{"formula": "clean W(110) surface", "case": "reaction HfCp(NMe2)3 → C11H22HfN3* + H* (by C-H scission; HfCp(NMe2)3 = (cyclopentadienyl)tris(dimethylamido)hafnium) at a full inhibitor layer of benzotriazole (bound by benzotriazole → C6H5N3*; 2.0 per nm²), at a gas pressure of 10 Pa, in a 1.48 nm² simulation cell", "xc": "transition-state theory on rev-vdW-DF2//r2SCAN+rVV10", "remark": "not checked against measurements; a product has no bond to the surface, and might desorb; an unconfirmed saddle; assumes that the H is carried off; with estimated vibrations", "log10 of net reaction events per site per second at 150 °C, disregarding competing reactions": -6.6, "log10 of net reaction events per site per second at 250 °C, disregarding competing reactions": -6.7, "log10 of net reaction events per site per second at 350 °C, disregarding competing reactions": -6.7}
{"formula": "bare MgO film surface, (100) orientation", "case": "reaction SiMe3(NMe2) → SiMe3* + NMe2* (dissociative adsorption), periodic surface cell, 1.41 nm²", "xc": "rev-vdW-DF2//r2SCAN+rVV10", "remark": "not checked against measurements", "ΔE_ads before reaction (negative if bound) [eV]": -0.65, "energy of the product relative to the separated reactants [eV]": 0.53}
{"formula": "zinc-blende GaP", "sg": "F4̄3m, #216", "case": "O_{P}, ground-state configuration in each charge state", "xc": "DD-r2SCAN", "remark": "not checked against measurements", "transition level ε(0/-1) measured from the VBM [eV]": 1.50, "pressure coefficient of the (0/-1) transition level relative to the valence band maximum [meV/GPa]": -19, "∂(E_CBM − ε(0/-1))/∂P [meV/GPa]": 1}
{"formula": "amorphous InGaZnO₄ with a surface OH density of 6.9 nm⁻²", "case": "C atom (in a molecule with no bond to the surface; bonded to 2 H and 2 C; one of 2 alike) of intact adsorbed Ru(EtCp)2, adsorption density 0.86 nm⁻²", "xc": "r2SCAN ΔSCF on r2SCAN+rVV10 geometries", "remark": "its lab check passed, but had no case like this; one small patch, and a learned potential made the glass; the surface is metastable, as it has a lower form", "C 1s binding energy (referenced to the vacuum level of the adsorbate-free surface, calibrated to one measured line) [eV]": 290.07}